| Compound | System | Method | Remark | O K-edge σ_abs at peak 1 of 4 [Mb] | O K-edge absorption cross section at the 2nd of 4 peaks [Mb] | O K-edge absorption cross section at the 3rd of 4 peaks [Mb] | Photoabsorption cross-section σ at O K-edge peak 4 of 4 [Mb] |
|---|---|---|---|---|---|---|---|
| amorphous InGaZnO4 | O atom (neighbours Ga at 1.85 Å (which has 5 O), In at 2.08 Å (4 O), In at 2.10 Å (6 O); 3.79 Å from the defect) at an O vacancy (charge 0; the missing O was bonded to 3 In and 1 Ga; nearest metals In at 1.9 Å, In at 2.0 Å, In at 2.5 Å, Ga at 2.5 Å and Ga at 2.9 Å), spectrum broadened by 1 eV, photon energies calibrated using the experimental ZnO peak | LAK with a full core hole on r2SCAN geometries | not checked against measurements; a learned potential made the glass | 1.36 | 0.55 | 0.52 | 0.54 |